Computed values

When HF2⁻-induced Si–Si cleavage of SiH2(OH)-SiF3 in water (cluster model for Si) (3 further explicit waters, etchant at 1 mol/L, associative path) is calculated with ωB97M-V/SMD//B3LYP-D4 (remark: this method missed its lab check), the Gibbs energy at 25 °C of the third reaction intermediate (bond broken, new group bonded to the center) minus that of the separated reactants is -8.4 kJ mol⁻¹ and the ΔG(separated reactants → product complex) at 25 °C is -123.7 kJ mol⁻¹.
We ran r2SCAN-D4/SMD//B3LYP-D4 on NH3-induced splitting of Ge(OH)3-OGe(OH)3 (GeO2 model cluster) at its Ge–O bond under aqueous conditions (3 further explicit waters, etchant at 1 mol/L, associative path) (remark: this method missed its lab check) and found that its Int3 adduct free energy vs. free reactants (25 °C) is 24.6 kJ mol⁻¹, its TS4 Gibbs energy ΔG referenced to the separate reactants at 25 °C (Ge–O bond rupture) is 27.0 kJ mol⁻¹ and its ΔG(separated reactants → product complex) at 25 °C is -2.4 kJ mol⁻¹.
When F⁻-induced Si–O bond scission of Si(OH)F2-OH in water (3 further explicit waters, etchant at 1 mol/L, associative path) is calculated with LC-ωPBE-D3(BJ)/SMD//B3LYP-D4 (remark: this method missed its lab check), the Int3 adduct free energy vs. free reactants (25 °C) is 28.6 kJ mol⁻¹ and the TS4 Gibbs energy ΔG referenced to the separate reactants at 25 °C (Si–O bond rupture) is 33.3 kJ mol⁻¹.
When the aqueous cleavage of the Si-N bond of Si(NH2)F2-NH2 (a cluster model of silicon nitride) by HF2⁻ (3 further explicit waters, etchant at 1 mol/L, associative path) is calculated with ωB97M-V/SMD//B3LYP-D4 (remark: this method missed its lab check), the Int3 adduct free energy vs. free reactants (25 °C) is -54.8 kJ mol⁻¹, the TS4 Gibbs energy ΔG referenced to the separate reactants at 25 °C (Si–N bond rupture) is -29.0 kJ mol⁻¹ and the ΔG(separated reactants → product complex) at 25 °C is -105.1 kJ mol⁻¹.
We ran PBE0-D3(BJ)/SMD//B3LYP-D4 on the aqueous cleavage of the Si-N bond of SiF2-NH in the ring SiF2NH(SiH2NH)2 (a cluster model of silicon nitride) by water (3 further explicit waters, in pure water, associative path) (remark: this method missed its lab check) and found that its Int3 adduct free energy vs. free reactants (25 °C) is 4.4 kJ mol⁻¹, its TS4 Gibbs energy ΔG referenced to the separate reactants at 25 °C (Si–N bond rupture) is 9.8 kJ mol⁻¹ and its ΔG(separated reactants → product complex) at 25 °C is -35.2 kJ mol⁻¹.
We ran PBE0-D3(BJ)/SMD//B3LYP-D4 on the breaking of the Si–O bond by aqueous HF in a Si(NH2)2(OH)-OSiH3 cluster representing silicon oxynitride (3 further explicit waters, etchant at 1 mol/L, associative path) (remark: this method missed its lab check) and found that its Int3 adduct free energy vs. free reactants (25 °C) is -49.9 kJ mol⁻¹, its free energy of the fourth transition state (forming the Si–F bond) with respect to the isolated reactants at 25 °C is -12.1 kJ mol⁻¹, its Gibbs free energy of the fourth intermediate (adduct) relative to the separated reactants at 25 °C is -62.5 kJ mol⁻¹, its G(TS5, Si–O cleavage) − G(separated reactants) at 25 °C is 4.3 kJ mol⁻¹ and its ΔG(separated reactants → product complex) at 25 °C is -41.8 kJ mol⁻¹.
We ran ωB97M-V/SMD//B3LYP-D4 on the reaction of the F⁻ anion with Si(OSiH3)2F–OSiH3 (model compound for SiO2) that cleaves the Si–O linkage in water (3 further explicit waters, etchant at 1 mol/L, associative path) (remark: this method missed its lab check) and found that its Int3 adduct free energy vs. free reactants (25 °C) is 54.4 kJ mol⁻¹, its TS4 Gibbs energy ΔG referenced to the separate reactants at 25 °C (Si–O bond rupture) is 56.0 kJ mol⁻¹ and its ΔG(separated reactants → product complex) at 25 °C is 14.6 kJ mol⁻¹.
We ran PBE0-D3(BJ)/SMD//B3LYP-D4 on aqueous-phase Si–O bond rupture by HF2⁻ in a strained SiO2 model (SiF2-O unit of the SiF2O(SiH2O)2 ring) (3 further explicit waters, etchant at 1 mol/L, associative path) (remark: this method missed its lab check) and found that its Int3 adduct free energy vs. free reactants (25 °C) is 17.2 kJ mol⁻¹, its G(TS4) − G(separated reactants) for Si–O cleavage with H transfer at 25 °C is 21.5 kJ mol⁻¹ and its ΔG(separated reactants → product complex) at 25 °C is -28.6 kJ mol⁻¹.
When the reaction of H3O⁺(aq) with the SiCN model cluster Si(NH2)3-NHSi(CH3)3 that hydrolyzes the Si–N bond (3 further explicit waters, etchant at 1 mol/L, associative path) is calculated with r2SCAN-D4/SMD//B3LYP-D4 (remark: this method missed its lab check), the Int3 adduct free energy vs. free reactants (25 °C) is -89.8 kJ mol⁻¹, the Gibbs free energy of the fourth intermediate (adduct) relative to the separated reactants at 25 °C is -47.2 kJ mol⁻¹, the Gibbs energy of the hydrogen-transfer transition state TS5 referenced to infinitely separated reactants at 25 °C is -43.6 kJ mol⁻¹, the free energy of intermediate 5 (adduct) at 25 °C with respect to the separated reactants is -67.2 kJ mol⁻¹ and the ΔG(separated reactants → product complex) at 25 °C is -127.6 kJ mol⁻¹.
We ran LC-ωPBE-D3(BJ)/SMD//B3LYP-D4 on the aqueous cleavage of the Ga-O bond of Ga(OH)2(H2O)-OGa(OH)2(H2O) (a cluster model of Ga2O3) by HO2⁻ (keeping its O-O bond) (3 further explicit waters, etchant at 1 mol/L, a path on which the metal first binds the new group) (remark: this method missed its lab check; includes the metal's uptake of water; the metal may hold too few waters; forms with a further bridge, which can be much lower, were left out) and found that its third-intermediate free energy relative to infinitely separated reactants (non-water ligand added to the metal, bond still intact, T = 25 °C) is -47.2 kJ mol⁻¹, its TS4 Gibbs energy ΔG referenced to the separate reactants at 25 °C (Ga–O bond rupture) is -11.3 kJ mol⁻¹ and its ΔG(separated reactants → product complex) at 25 °C is -28.0 kJ mol⁻¹.
We ran ωB97M-V/SMD//B3LYP-D4 on the joint attack of HF and H3O⁺ on Si(OH)3-OTi(OH)3 (a cluster representing titanium silicate) that breaks the Si–O bond in water (3 further explicit waters, etchant at 1 mol/L, its parts already together, associative path) (remark: this method missed its lab check; includes the metal's uptake of water; the metal may hold too few waters; forms with a further bridge, which can be much lower, were left out) and found that its Int3 adduct free energy vs. free reactants (25 °C) is 17.3 kJ mol⁻¹, its G(TS4) − G(separated reactants) for Si–O cleavage with H transfer at 25 °C is 39.1 kJ mol⁻¹ and its ΔG(separated reactants → product complex) at 25 °C is 3.3 kJ mol⁻¹.
We ran ωB97M-V/SMD//B3LYP-D4 on the aqueous cleavage of the Si-O bond of Si(OSiH3)2(NH2)-OSiH3 (a cluster model of silicon oxynitride) by H3PO4 (3 further explicit waters, etchant at 1 mol/L, associative path) (remark: this method missed its lab check) and found that its Int3 adduct free energy vs. free reactants (25 °C) is 18.9 kJ mol⁻¹, its Gibbs free energy of the fourth intermediate (adduct) relative to the separated reactants at 25 °C is 19.4 kJ mol⁻¹, its TS4 Gibbs energy ΔG referenced to the separate reactants at 25 °C (Si–O bond rupture) is 33.2 kJ mol⁻¹ and its ΔG(separated reactants → product complex) at 25 °C is -6.0 kJ mol⁻¹.
When Si–O bond scission in aqueous Si(OH)F2-OSiH3, a molecular model of SiO2, by H2O with the aid of HF (3 further explicit waters, etchant at 1 mol/L, associative path) is calculated with DLPNO-CCSD(T)/CBS//B3LYP-D4 plus ωB97M-V/SMD solvation (remark: this method missed its lab check), the Int3 adduct free energy vs. free reactants (25 °C) is 57.7 kJ mol⁻¹, the TS4 Gibbs energy ΔG referenced to the separate reactants at 25 °C (Si–O bond rupture) is 60.5 kJ mol⁻¹ and the ΔG(separated reactants → product complex) at 25 °C is 43.9 kJ mol⁻¹.
When attack by HF2⁻(aq) on the SiON model cluster Si(NH2)2(OH)-OSiH3 with rupture of the Si–O bond (3 further explicit waters, etchant at 1 mol/L, associative path) is calculated with LC-ωPBE-D3(BJ)/SMD//B3LYP-D4 (remark: this method missed its lab check), the Int3 adduct free energy vs. free reactants (25 °C) is -36.5 kJ mol⁻¹, the TS4 Gibbs energy ΔG referenced to the separate reactants at 25 °C (Si–O bond rupture) is 36.9 kJ mol⁻¹ and the ΔG(separated reactants → product complex) at 25 °C is -22.4 kJ mol⁻¹.
We ran ωB97M-V/SMD//B3LYP-D4 on the aqueous cleavage of the Al-O bond of Al(OH)2(H2O)-OSi(OH)3 (a cluster model of a silicate of Al) by oxalic acid (3 further explicit waters, etchant at 1 mol/L, a path on which the metal first binds the new group) (remark: this method missed its lab check; includes the metal's uptake of water; the metal may hold too few waters; forms with a further bridge, which can be much lower, were left out) and found that its third-intermediate free energy relative to infinitely separated reactants (non-water ligand added to the metal, bond still intact, T = 25 °C) is -57.0 kJ mol⁻¹, its TS4 Gibbs energy ΔG referenced to the separate reactants at 25 °C (Al–O bond rupture) is -37.6 kJ mol⁻¹ and its ΔG(separated reactants → product complex) at 25 °C is -45.4 kJ mol⁻¹.
When HF-mediated Si–N bond breaking with H3O⁺ participation in the Si(NH2)3-NH2 cluster model of SiN_x in aqueous media (3 further explicit waters, etchant at 1 mol/L, its parts already together, associative path) is calculated with r2SCAN-D4/SMD//B3LYP-D4 (remark: this method missed its lab check), the Int3 adduct free energy vs. free reactants (25 °C) is -123.3 kJ mol⁻¹, the Gibbs free energy of the fourth intermediate (adduct) relative to the separated reactants at 25 °C is -117.1 kJ mol⁻¹, the free energy of the fourth transition state (forming the Si–F bond) with respect to the isolated reactants at 25 °C is -89.5 kJ mol⁻¹, the free energy of intermediate 5 (adduct) at 25 °C with respect to the separated reactants is -162.9 kJ mol⁻¹, the Gibbs free energy change ΔG from the free reactants to the 6th intermediate (adduct) at 25 °C is -164.5 kJ mol⁻¹ and the G(TS5, Si–N cleavage) − G(separated reactants) at 25 °C is -136.4 kJ mol⁻¹.
We ran ωB97M-V/C-PCM//B3LYP-D4 on the aqueous cleavage of the Si-O bond of SiF3-OSi(CH3)3 (a cluster model of a silylated oxide or low-k film) by HF with H3O⁺ (3 further explicit waters, etchant at 1 mol/L, its parts already together, associative path) (remark: this method missed its lab check) and found that its Int3 adduct free energy vs. free reactants (25 °C) is 30.8 kJ mol⁻¹, its TS4 Gibbs energy ΔG referenced to the separate reactants at 25 °C (Si–O bond rupture) is 56.5 kJ mol⁻¹ and its ΔG(separated reactants → product complex) at 25 °C is 44.3 kJ mol⁻¹.
When the aqueous cleavage of the Al-O bond of Al(OH)2(H2O)-OSi(OH)3 (a cluster model of a silicate of Al) by HF2⁻ with NH4⁺ (3 further explicit waters, etchant at 1 mol/L, its parts already together, a path on which the metal first binds the new group) is calculated with ωB97M-V/C-PCM//B3LYP-D4 (remark: this method missed its lab check; includes the metal's uptake of water; the metal may hold too few waters; forms with a further bridge, which can be much lower, were left out), the third-intermediate free energy relative to infinitely separated reactants (non-water ligand added to the metal, bond still intact, T = 25 °C) is -57.0 kJ mol⁻¹ and the ΔG(separated reactants → product complex) at 25 °C is -66.8 kJ mol⁻¹.
We ran ωB97M-V/C-PCM//B3LYP-D4 on the aqueous cleavage of the Hf-O bond of Hf(OH)3-OHf(OH)3 (a cluster model of HfO2) by H2O2 (keeping its O-O bond) (3 further explicit waters, etchant at 1 mol/L, a path on which the metal first binds the new group) (remark: this method missed its lab check; includes the metal's uptake of water; the metal may hold too few waters; forms with a further bridge, which can be much lower, were left out) and found that its third-intermediate free energy relative to infinitely separated reactants (non-water ligand added to the metal, bond still intact, T = 25 °C) is -120.5 kJ mol⁻¹, its ΔG(TS4) vs. separated reactants (2 H transfers, 25 °C) is -54.2 kJ mol⁻¹, its Gibbs energy of the fourth intermediate relative to the separated reactants (with the bond whole and a new group other than water on the metal, 25 °C) is -63.6 kJ/mol, its G(TS5, Hf–O cleavage) − G(separated reactants) at 25 °C is -63.1 kJ mol⁻¹ and its ΔG(separated reactants → product complex) at 25 °C is -85.7 kJ mol⁻¹.
When the aqueous cleavage of the Si-O bond of Si(OH)F2-OSiH3 (a cluster model of SiO2) by water (helped by acetic acid) (3 further explicit waters, etchant at 1 mol/L, associative path) is calculated with LC-ωPBE-D3(BJ)/SMD//B3LYP-D4 (remark: this method missed its lab check), the Int3 adduct free energy vs. free reactants (25 °C) is 37.9 kJ mol⁻¹ and the ΔG(separated reactants → product complex) at 25 °C is 21.5 kJ mol⁻¹.
We ran r2SCAN-D4/SMD//B3LYP-D4 on the aqueous Si(NHSiH3)2(OH)-OSiH3 + HF + H3O⁺ reaction (Si–O cleavage, silicon oxynitride cluster model) (3 further explicit waters, etchant at 1 mol/L, its parts already together, associative path) (remark: this method missed its lab check) and found that its Int3 adduct free energy vs. free reactants (25 °C) is -30.9 kJ mol⁻¹, its Gibbs free energy of the fourth intermediate (adduct) relative to the separated reactants at 25 °C is -4.7 kJ mol⁻¹, its G(TS5, Si–O cleavage) − G(separated reactants) at 25 °C is 7.9 kJ mol⁻¹ and its ΔG(separated reactants → product complex) at 25 °C is -17.7 kJ mol⁻¹.
When the hydrolytic cleavage by liquid water of the Si–O bond in Si(NH2)2(OH)-OSiH3 (a molecular model of SiO_xN_y) (3 further explicit waters, in pure water, associative path) is calculated with ωB97M-V/C-PCM//B3LYP-D4 (remark: this method missed its lab check), the Int3 adduct free energy vs. free reactants (25 °C) is -19.6 kJ mol⁻¹, the TS4 Gibbs energy ΔG referenced to the separate reactants at 25 °C (Si–O bond rupture) is 42.0 kJ mol⁻¹ and the ΔG(separated reactants → product complex) at 25 °C is -10.4 kJ mol⁻¹.
We ran PBE0-D3(BJ)/SMD//B3LYP-D4 on Nb-N bond breaking by aqueous H3PO4 etchant on surface-oxidized Nb nitride (surface cluster model NbO(OH)2-NHNbO(OH)2) (3 further explicit waters, etchant at 1 mol/L, a path on which the metal first binds the new group) (remark: this method missed its lab check; includes the metal's uptake of water; the metal may hold too few waters; forms with a further bridge, which can be much lower, were left out) and found that its third-intermediate free energy relative to infinitely separated reactants (non-water ligand added to the metal, bond still intact, T = 25 °C) is -67.9 kJ mol⁻¹, its TS4 Gibbs energy ΔG referenced to the separate reactants at 25 °C (Nb–N bond rupture) is -55.7 kJ mol⁻¹ and its ΔG(separated reactants → product complex) at 25 °C is -126.8 kJ mol⁻¹.
When the two-HF pathway for Si–N cleavage of the silicon nitride model cluster SiF3-N(SiH3)2 in water (3 further explicit waters, etchant at 1 mol/L, its parts already together, associative path) is calculated with r2SCAN-D4/SMD//B3LYP-D4 (remark: this method missed its lab check), the Int3 adduct free energy vs. free reactants (25 °C) is -23.4 kJ mol⁻¹, the Gibbs energy of the fourth transition state relative to the separated reactants (Si-N breaks and 2 H transfers, 25 °C) is -6.1 kJ/mol and the ΔG(separated reactants → product complex) at 25 °C is -59.3 kJ mol⁻¹.